Calculated properties

According to DFT-PBEsol, MnVP2 (Pmn21) (-2% uniaxial strain along [100]) has a unit cell dimension a of 3.011 Å, a cell length b of 5.305 Å, a unit-cell edge length c of 5.958 Å, a crystallographic density Dx of 5.857 g/cc, an average nearest-neighbour interatomic distance of 2.303 Å and a shortest bond length from V to its first coordination sphere of 2.296 Å.

At the HSEsol level, HgPbSTe (R3m, No. 160) shows a calculated energy band gap of 0.56 eV.

At the HSE06@PBE level, Ga3As2Sb (Imm2) shows a calculated lowest direct band-gap energy E_dir of 0.799 eV.

At the PET-OMat-S (machine-learned potential) level, MnPbO₄ (Cmmm, No. 65) shows a mean atomic volume of 12.2 Å^3/atom.

According to PBE0@PBE, ZnSnO₂ (Pmm2, No. 25) (under 2 GPa pressure) has a calculated energy band gap of 2.59 eV.

At the DFT-r2SCAN level, K₂TiMoO₆ (P4/mmm, No. 123) shows a DOS within ~0.2 eV of EF of 0.092 states/eV per atom.

According to DFT-PBEsol, ZrSiGe₂ (P3m1, No. 156) has a DOS within ~0.2 eV of EF of 0.492 states/eV per atom and a ⟨vF⟩ of 2.054 10⁵ m/s.

Experimentally, La2O3 (D5_2 type, P-3m1) at ambient pressure has a = 3.94, c = 6.14 Å. Experimentally, La2O3 (P-3m1) at ambient pressure has a density of 6.51 g/cm³ (approximate). According to DFT-PBE, hexagonal La₂O₃ (P3̄m1, No. 164) (under 3 GPa pressure) has a unit cell dimension a of 3.931 Å, a unit-cell edge length c of 6.098 Å, a crystallographic density Dx of 6.632 g/cc and an average distance from the La site to its 7 nearest neighbors of 2.527 Å.

At the DFT (LDA) level, K₂Pb₂CS (P3m1, No. 156) shows a DOS within ~0.2 eV of EF of 0.787 states/eV per atom.

At the HSE06@PBE level, K₂BaGeO₄ (I4̄, No. 82) (under 3 GPa pressure) shows a calculated lowest direct band-gap energy E_dir of 4.985 eV.

According to optB88-vdW, Y6ScInN8 (P2/m) has a harmonic average of the effective mass of holes over crystal directions of 0.441 m₀.

In experiments on Fe2Si (phase not stated), the density is 7 g/cm³. According to DFT-PBEsol, Fe₂Si (P6₃/mmc, No. 194) has a unit cell dimension a of 3.951 Å, a unit-cell edge length c of 4.801 Å, a crystallographic density Dx of 7.153 g/cc and an average nearest-neighbour interatomic distance of 2.321 Å.

At the DFT-PBE level, AuAlO2 (R-3m) shows a mean atomic volume of 11.3 Å^3/atom.

At the SevenNet-l3i5 (machine-learned potential) level, SnSi2O6 (C222) shows a mean atomic volume of 16.6 Å^3/atom.

At the PBE+D3 level, InGa₂Al₃P₆ (P31m, No. 157) shows a harmonic average of the effective mass of holes over crystal directions of 0.312 m₀.

According to DFT-PBEsol, MnFeCo₂Ni₄ (Pmm2, No. 25) has a total magnetic moment per atom of 1.41 Bohr magnetons per atom.